Calculated properties

beryllium monosulfide (P6_3mc, No. 186), substrate: Si(111); r²SCAN+rVV10; misfit strain for the best simple lattice match to Si(111): 12.0 %; lattice mismatch strain on Si(111) (best symmetry-preserving match): 3.0 %; misfit strain ε on Si(111) (optimal simple match with symmetry preserved): 12.0 %; smallest commensurate supercell area on Si(111) with at most 2% strain: 90 Å²